First-principles data

monoclinic GeNbSbO5 (space group P21)
functional: r2SCAN+rVV10
volume: 13.8 Å³/atom

hauerite (MnS2) (space group Pa-3)
functional: r2SCAN+rVV10
energy of formation: -0.74 eV/atom
lab value: formation enthalpy = -0.7732 eV/atom (hauserite, 298.15 K)

tetragonal Sr3PtN2S2 (space group P4/mmm)
functional: DFT-r2SCAN
net moment: 0.00 μB/atom

tetragonal MoMnFe (space group P4122), (112) slab
functional: DFT-r2SCAN
surface energy: 2.36 J/m2

monoclinic BiMnF6 (space group P21/m)
functional: r2SCAN+U+rVV10
remark: the magnetic order is undecided
largest atomic moment: 3.29 μB
magnetisation: 0.45 T
lead of parallel spins over the best other order: 0.0 meV per magnetic atom

ZnNbF6 (space group P21/c)
functional: DFT-r2SCAN
density: 4.01 g/cm³
energy above competing phases: 22 meV/atom
cohesive energy: 4.64 eV/atom

ZrTiZn4 (space group F-43m)
functional: DFT-r2SCAN
density: 7.07 g/cm³
energy above competing phases: -5 meV/atom
cohesive energy: 3.05 eV/atom
states at Fermi level: 0.37 per eV per atom

monoclinic TaMo2MnC2 (space group Pc)
functional: DFT-r2SCAN
volume: 12.4 Å³/atom